Simulation summary

ReNiZn4Cd2 (space group P4/mmm)
functional: EV93
reflectivity at 589 nm: 44.15 %
RI at 589 nm: 3.231
extinction coefficient at 589 nm: 2.289
RI at 193 nm: 1.058
extinction coefficient at 193 nm: 2.390

Au5Al2 (space group C2/c)
functional: PBEsol
reflectivity at 589 nm: 65.42 %
RI at 589 nm: 2.216
extinction coefficient at 589 nm: 3.910
extinction coefficient at 193 nm: 1.602

Pb2FeTaO6 (space group P4/mmm), -2.4% biaxial strain in the (110) plane
functional: r2SCAN
remark: not the ground state
reflectivity at 589 nm: 22.31 %
RI at 589 nm: 2.789
extinction coefficient at 589 nm: 0.042
RI at 193 nm: 2.159
extinction coefficient at 193 nm: 1.955

Sn2STe (space group R-3m)
functional: SCAN+rVV10
reflectivity at 589 nm: 68.39 %
RI at 589 nm: 4.363
extinction coefficient at 589 nm: 5.142
RI at 193 nm: 0.864
extinction coefficient at 193 nm: 1.634